- B2 PdCu, Mg-on-Pd substitution, 1/16 substitution: DFT (r2SCAN) mean density of states in a window of roughly ±0.4 eV centred on E_F 0.539 states/eV per atom
- Zr2Nb5C3 (space group R-3m), neutral missing Nb atom (site 2 of 3), 40-atom simulation cell: r2SCAN+D3(BJ)-ATM mean density of states in a window of roughly ±0.4 eV centred on E_F 0.679 states/eV per atom
- MgY2Rh4P3 (space group C222), Zr-on-Y substitution, 1/6 substitution: rev-vdW-DF2 mean density of states in a window of roughly ±0.4 eV centred on E_F 0.465 states/eV per atom
- A15 Zr3Au (space group Pm-3n): revTPSS mean density of states in a window of roughly ±0.4 eV centred on E_F 1.045 states/eV per atom
- Co8Ge (space group I4/mmm), neutral H interstitial, 27-atom cell: DFT (PBEsol) mean density of states in a window of roughly ±0.4 eV centred on E_F 1.056 states/eV per atom, spin polarization around the Fermi energy -47.44 %, net spin magnetic moment per cell 33.35 μ_B, largest single-site spin moment (m_max) 1.500 μ_B
- La4Zn3Ga (space group R-3m): hybrid DFT (HSE06) mean density of states in a window of roughly ±0.4 eV centred on E_F 0.787 states/eV per atom
- Y2TeS (space group P6_3/mmc), N-on-S substitution, 1/8 substitution: WC mean density of states in a window of roughly ±0.4 eV centred on E_F 0.316 states/eV per atom
- AgInSn2 (space group P4/mmm): DFT (PBEsol) mean density of states in a window of roughly ±0.4 eV centred on E_F 0.393 states/eV per atom
- Ni5AlSeS (space group Cmcm): DFT (LDA) mean density of states in a window of roughly ±0.4 eV centred on E_F 0.547 states/eV per atom
- Mg3Ag4Al (space group R-3m), neutral Mg on the Al site, 32-atom simulation cell: hybrid DFT (HSE06) mean density of states in a window of roughly ±0.4 eV centred on E_F 0.238 states/eV per atom
- half-Heusler TmPtSb: hybrid DFT (HSE06) (remark: doubtful: the cells may be in different spin or electronic states, so their differences needn't come from the stated change) mean density of states in a window of roughly ±0.4 eV centred on E_F 1.460 states/eV per atom, spin polarization around the Fermi energy -92.48 %, largest single-site spin moment (m_max) 1.824 μ_B
- BaFeSi3 (space group I4mm), neutral missing Si atom (5-fold site), 25-atom simulation cell: HISS mean density of states in a window of roughly ±0.4 eV centred on E_F 0.262 states/eV per atom, spin polarization around the Fermi energy -13.50 %, net spin magnetic moment per cell 12.09 μ_B, largest single-site spin moment (m_max) 2.677 μ_B